DFT results

Task: estimate the r2SCAN with HSE06 band edges result for zirconium at the lutetium position in zircon-type LuVO4 (space group I4_1/amd, No. 141) (remark: further charges may be stable).
Answer: charge-state transition level (0/+1) referenced to the VBM 3.66 eV and charge-state transition level (0/+1) under the CBM 0.81 eV

Q: What does r2SCAN with HSE06 band edges give for a tin vacancy in Ti3Sn7O20 (space group Cmmm, No. 65) (Wyckoff position 4l (0, 0.5, 0.1))?
A: The charge-state transition level (0/+1) referenced to the VBM is 1.33 eV, the charge-state transition level (0/+1) under the CBM is 2.38 eV, the charge-state transition level (-1/0) referenced to the VBM is 1.37 eV and the charge-state transition level (-1/0) under the CBM is 2.33 eV.

Q: What does PBE0 give for interstitial H in α-quartz SiO2 (space group P3221)?
A: The charge-state transition level (-1/+1) referenced to the VBM is 5.52 eV.

Task: estimate the HSE06 result for aluminum at the tin position in MgHgSn2As4 (space group I-4, No. 82) (at (0, 0, 0.5) on the 2b Wyckoff position).
Answer: charge-state transition level (-1/0) referenced to the VBM 0.01 eV and charge-state transition level (-1/0) under the CBM 0.44 eV

Q: What does HSE06 give for a selenium antisite on the zinc site in Zn3SeS2 (space group Cc, No. 9) (4a site at (0.02, 0.41, 0.01))?
A: The charge-state transition level (-2/-1) referenced to the VBM is 2.28 eV and the charge-state transition level (-2/-1) under the CBM is 0.71 eV.

Q: What does HSE06 give for antimony at the tin position in SnB2O3F2 (space group P31m, No. 157) (remark: further charges may be stable)?
A: The charge-state transition level (0/+1) referenced to the VBM is 3.53 eV, the charge-state transition level (0/+1) under the CBM is 2.28 eV, the charge-state transition level (-3/0) referenced to the VBM is 4.31 eV and the charge-state transition level (-3/0) under the CBM is 1.49 eV.

Task: estimate the r2SCAN with HSE06 band edges result for thallium at the lead position in AgPbAsS3 (space group P2_1/c, No. 14).
Answer: charge-state transition level (0/+1) referenced to the VBM 0.32 eV, charge-state transition level (0/+1) under the CBM 1.76 eV, charge-state transition level (-1/0) referenced to the VBM 0.34 eV and charge-state transition level (-1/0) under the CBM 1.74 eV

Task: estimate the r2SCAN+rVV10 with HSE06 band edges result for silicon at the gallium position in HgGa4Sb4Te (space group R3m, No. 160) (3a site at (0, 0, 0.4)).
Answer: charge-state transition level (0/+1) referenced to the VBM 0.57 eV and charge-state transition level (0/+1) under the CBM 0.00 eV

Q: What does DD-RSH-CAM give for hydrogen at the nitrogen position in Ta3N5 (space group Cmcm, No. 63) (8f site at (0, 0.05, 0.12)) (remark: further charges may be stable)?
A: The charge-state transition level (+1/+2) referenced to the VBM is 2.34 eV, the charge-state transition level (+1/+2) under the CBM is 0.01 eV, the charge-state transition level (0/+1) referenced to the VBM is 2.35 eV and the charge-state transition level (0/+1) under the CBM is 0.00 eV.

Task: estimate the r2SCAN result for the beryllium–magnesium complex (Be_Si–Mg_Si) in 4H-SiC.
Answer: charge-state transition level (-1/0) referenced to the VBM 0.38 eV, charge-state transition level (-2/-1) referenced to the VBM 0.82 eV and charge-state transition level (-3/-2) referenced to the VBM 1.21 eV

Q: What does HSE06 give for the silicon–nitrogen complex (Si_Hf–N_i) in monoclinic HfO2?
A: The charge-state transition level (+3/+5) referenced to the VBM is 0.42 eV, the charge-state transition level (+3/+5) under the CBM is 5.27 eV, the charge-state transition level (+2/+3) referenced to the VBM is 1.58 eV, the charge-state transition level (+2/+3) under the CBM is 4.11 eV, the charge-state transition level (+1/+2) referenced to the VBM is 2.36 eV and the charge-state transition level (+1/+2) under the CBM is 3.33 eV.

Task: estimate the r2SCAN+rVV10 with HSE06 band edges result for a rubidium vacancy in Rb2Pd3Se4 (space group Fddd, No. 70).
Answer: charge-state transition level (-1/0) referenced to the VBM 0.42 eV and charge-state transition level (-1/0) under the CBM 1.21 eV

Q: What does r2SCAN+rVV10 with HSE06 band edges give for Nb on W's site in WMoSe4 (space group P-6m2)?
A: The charge-state transition level (-1/0) referenced to the VBM is 0.09 eV and the charge-state transition level (-1/0) under the CBM is 1.33 eV.

Task: estimate the r2SCAN+rVV10 with HSE06 band edges result for tin at the bismuth position in BiF5 (space group I4/m, No. 87).
Answer: charge-state transition level (-1/0) referenced to the VBM 2.81 eV and charge-state transition level (-1/0) under the CBM 1.31 eV

Task: estimate the HSE06 result for lanthanum at the molybdenum position in 2H-MoS2 (remark: further charges may be stable).
Answer: charge-state transition level (-1/0) referenced to the VBM 0.38 eV, charge-state transition level (-1/0) under the CBM 1.08 eV, charge-state transition level (-2/-1) referenced to the VBM 0.74 eV and charge-state transition level (-2/-1) under the CBM 0.72 eV

Q: What does HSE06 give for interstitial Zr in Zr2N2Se (space group P63/mmc)?
A: The charge-state transition level (+3/+4) referenced to the VBM is 0.43 eV, the charge-state transition level (+3/+4) under the CBM is 0.72 eV, the charge-state transition level (+2/+3) referenced to the VBM is 0.81 eV and the charge-state transition level (+2/+3) under the CBM is 0.34 eV.

Task: estimate the r2SCAN result for fluorine in an interstitial position in baddeleyite (ZrO2) (remark: the host may rearrange around F_i(0); F_i can rearrange into a lower defect).
Answer: charge-state transition level (-1/0) referenced to the VBM 0.65 eV

Task: estimate the r2SCAN+rVV10 with HSE06 band edges result for Sn on Bi's site in BiSb7Te12 (space group C2/m).
Answer: charge-state transition level (-1/0) referenced to the VBM 0.00 eV and charge-state transition level (-1/0) under the CBM 0.48 eV

Q: What does r2SCAN give for the carbon–carbon complex (C_Si–C_Si) in beta-Si3N4 (remark: C_Si–C_Si(-4) may not be converged)?
A: The charge-state transition level (-4/-2) referenced to the VBM is 3.81 eV.

Task: estimate the HSE06 result for aluminum at the silicon position in CaGeSiO5 (space group C2/c, No. 15) (remark: further charges may be stable).
Answer: charge-state transition level (0/+1) referenced to the VBM 0.50 eV, charge-state transition level (0/+1) under the CBM 5.22 eV, charge-state transition level (-1/0) referenced to the VBM 0.83 eV and charge-state transition level (-1/0) under the CBM 4.89 eV

Q: What does HSE06 give for F on Te's site in LaAgOTe (space group P4/nmm) (remark: further charges may be stable)?
A: The charge-state transition level (0/+1) referenced to the VBM is 0.94 eV, the charge-state transition level (0/+1) under the CBM is 1.46 eV, the charge-state transition level (-1/0) referenced to the VBM is 0.99 eV, the charge-state transition level (-1/0) under the CBM is 1.41 eV, the charge-state transition level (-3/-1) referenced to the VBM is 2.09 eV and the charge-state transition level (-3/-1) under the CBM is 0.31 eV.

Q: What does HSE06 give for manganese at the silicon position in HP2-SiS2 (crystallographic site 4e, x/a = 0.2, y/b = 0.13, z/c = 0.66) (remark: further charges may be stable)?
A: The charge-state transition level (0/+1) referenced to the VBM is 0.11 eV, the charge-state transition level (0/+1) under the CBM is 3.75 eV, the charge-state transition level (-1/0) referenced to the VBM is 1.32 eV, the charge-state transition level (-1/0) under the CBM is 2.54 eV, the charge-state transition level (-2/-1) referenced to the VBM is 2.54 eV and the charge-state transition level (-2/-1) under the CBM is 1.32 eV.

Q: What does HSE06 give for O on As's site in LaZn3As3 (space group Pnma) (site 4c at 0.41 0.25 0.38)?
A: The charge-state transition level (0/+1) referenced to the VBM is 0.44 eV and the charge-state transition level (0/+1) under the CBM is 0.00 eV.

Q: What does r2SCAN+rVV10 with HSE06 band edges give for Al vacancy in Al4SbAs3 (space group P-43m) (remark: further charges may be stable)?
A: The charge-state transition level (+1/+3) referenced to the VBM is 0.41 eV, the charge-state transition level (+1/+3) under the CBM is 0.95 eV, the charge-state transition level (-1/+1) referenced to the VBM is 0.48 eV, the charge-state transition level (-1/+1) under the CBM is 0.87 eV, the charge-state transition level (-2/-1) referenced to the VBM is 0.98 eV and the charge-state transition level (-2/-1) under the CBM is 0.38 eV.